compound	space group	system	theory	remark	highest principal value of the elastic dipole tensor [eV]
cubic nickel monoaluminide	Pm-3m	H in an interstitial position, CsCl-type, supercell with 108 lattice sites	DFT-r2SCAN	the lone H has another site of nearly the same energy	3.9